DFT results

[r2SCAN] Ge atom dissolved interstitially in amorphous Al2O3, total cell charge +2, mean over cells of the lowest-energy site (remark: a learned potential made the glass): Ge Bader charge = 1.31 e, total spin moment M_tot = 0 Bohr magnetons